First-principles data

formula  case  method  remark  quadrupole interaction constant eQV_zz/h for zirconium-91 [MHz]  N↑ − N↓ in the atom's Voronoi cell [electrons]
monoclinic ZrO2  F-Ga pair (F_O–Ga_Zr), charge +1, spin 1/2, on the O site with 3 Zr at a mean 2.09 Å, about C1 symmetry, nucleus: Zr with 7 O at 2.04 to 2.33 Å, 2.33 Å from the atom with the most spin  PBEsol on HSE06 geometries  a lower, rearranged state exists  -33.9  -0.011